formula, symmetry, system, functional, conduction band minimum below the vacuum level [eV]
ordered Cs0.4Li0.6At(010) surface, "C2/m, No. 12", 4.8 Å thick film, HSEsol, 2.1